Simulation summary

The point defect Cu_Ga in hexagonal gallium nitride (charge state 0, 2 unpaired spins, defect concentration 1e20 cm⁻³, isotropic average) was studied in HSE06 (partly with r²SCAN force constants) + T-matrix and Boltzmann transport (remark: the same calculation in r2SCAN missed its lab check; leaves out scattering by the defect's spin or reorientation; rough, as its electronic state depends on the k-points), where its phonon thermal conductivity at 300 K with the defect's mass mismatch but unchanged force constants equals 235 W/mK and its lattice thermal conductivity at 300 K with defect scattering from force-constant changes only equals 106 W/mK.

The N_O-Ca_Y associate in C-type yttrium oxide (minimum-energy configuration at every charge state) was studied in DFT (r2SCAN) (remark: the supercell may bias an open shell's anisotropy; not checked against measurements), where its algebraically smallest eigenvalue of P_ij, the elastic dipole tensor, in the +2 charge state with E_F at the valence-band edge (positive if the crystal expands) equals 2.9 eV, its elastic dipole P_mid (intermediate eigenvalue, positive for outward expansion of the crystal), charge +2, E_F = VBM equals 9.1 eV and its largest eigenvalue of the defect force-dipole tensor at charge +2, with the Fermi level at the valence band edge (positive when the defect expands the lattice) equals 11.3 eV.

Within rev-vdW-DF2, an ordered monolayer of the alcohol C8H18O (R-OH → RO* + ½ H2, R = octyl) on bare Ir(111) (5.24 molecules per nm², 1 per cell) (remark: this kind of calculation missed its lab check) is found to have a molecular layer thickness, taken as the vertical distance from the uncoated surface's top atom to the layer's top atom, H not counted of 10.6 Å.

Pd substituted for one Ta atom 3.7 Å beneath the N-terminated (10-11) surface of ε-TaN was studied in r²SCAN+rVV10 on rescaled rev-vdW-DF2 geometries (remark: the same calculation in rev-vdW-DF2 missed its lab check on pure metals; metastable, as a structure with a displaced host atom lies over 1 eV lower), where its substitutional energy of Pd at the Ta site (μ_Pd and μ_Ta from the pure solids) equals 5.45 eV.

A B atom (bonded to 3 F, and to O of the surface) of intact adsorbed BF3 on aminated (001)-oriented monoclinic HfO2 with surface densities of 3.8 nm⁻² for bridging NH2 and 3.8 nm⁻² for bridging OH (coverage = 0.95/nm2) was studied in r²SCAN+rVV10 (remark: the surface is metastable, as it has a lower form), where its shortest B–F bond length equals 1.36 Å, its B-F bond length (max) equals 1.45 Å, its length of the B-O bond to the substrate equals 1.46 Å and its height above the topmost non-hydrogen atom of the adsorbate-free surface equals 1.0 Å.

A Ga atom (bonded to 4 O; 3.14 Å from the defect) at an O vacancy with one H 2.0 Å away (charge -1; as H on metal; the missing O was bonded to 3 Ga; the metals nearest to the vacant site are Ga at 1.2 Å, Ga at 1.5 Å, Ga at 2.9 Å, Ga at 3.3 Å and Ga at 3.5 Å) in amorphous Ga-Zn oxide (Ga:Zn = 5:1) was studied in LAK on r²SCAN geometries (remark: such values missed their lab check; a learned potential made the glass; metals trap two of the electrons; includes a lasting rearrangement of the glass; the sign means little, as η is near 1), where its ⁷¹Ga QCC (C_Q) equals 15.8 MHz.

Within HSE06 on r²SCAN geometries, a Zn atom (bonded to 4 O; 3.80 Å from the defect) at an O vacancy holding one H (charge -1; as H on metal; the missing O was bonded to 3 In; nearest metals In at 1.7 Å, In at 1.8 Å, In at 2.2 Å, Zn at 3.1 Å and In at 3.2 Å) in InGaZnO4 (amorphous) (remark: such values missed their lab check; a learned potential made the glass; it may ionize in a larger cell; metals trap two of the electrons, and in HSE06 such forms are almost never as stable as charge +1) is found to have a ⁶⁷Zn NQCC (C_Q) of 20.1 MHz.

Within DFT (r2SCAN), the point defect C_La in A-type lanthanum oxide (spin-polarized, total moment 0 μB at charge state +1 and 1 μB at charge state 0) (remark: one charge is never the lowest (negative U); from an extrapolated curve; such values missed their lab check) is found to have a relaxation energy in charge state 0, from the equilibrium geometry of charge state +1 of 0.95 eV and a Huang–Rhys factor on the q = 0 potential energy surface, starting from the q = +1 structure of 32.

Co(CH2CHCH2)(CO)3(ads) → Co(CH2CHCH2)(CO)2(ads) + CO(ads) on mixed-terminated (Co/Si) CoSi2(110) was studied in r²SCAN+rVV10//rev-vdW-DF2 (remark: the same calculation in rev-vdW-DF2 missed its lab check; DFT didn't follow the whole path), where its saddle-point energy with respect to the gaseous reactant equals -0.53 eV.

Al(N(CH3)2)(dmap) adsorbed on Al-terminated Ni2Al3(10-11) (dmap: 1-dimethylamino-2-propoxide) was studied in rev-vdW-DF2, where its shortest Al-Al bond length at the adsorbate/surface interface equals 2.46 Å, its shortest O–Al bond length between adsorbate and surface equals 1.95 Å, its shortest N–Al bond length between adsorbate and surface equals 2.13 Å, its largest C-C bond length inside the adsorbate equals 1.53 Å, its length of the Al–O bond in the adsorbed state equals 1.87 Å and its length of the C–O bond in the adsorbed state equals 1.45 Å.

The C_Ge-As_Ge associate in alpha-germanium (spin-polarized, total moment 0 μB at charge state +1 and 1 μB at charge state 0) was studied in HISS (remark: the pair isn't bound at some charges; this method missed its lab check), where its (+1/0) donor level above the valence band equals 0.42 eV and its (+1/0) donor level below the conduction band equals 0.64 eV.

an intermediate of the gas-phase ligand exchange Nb((CH3)3CN)(N(CH3)2)3 + Al(CH3)2Cl → Nb((CH3)3CN)(N(CH3)2)2Cl + Al(N(CH3)2)(CH3)2 (singlet state, old and new bonds both present) was studied in ωB97X-D3(BJ), where its S − S(separated reactants) at 298 K and 1 bar equals -212.1 J/(mol K) and its Hirshfeld partial charge summed over the first reactant's atoms equals 0.19 e.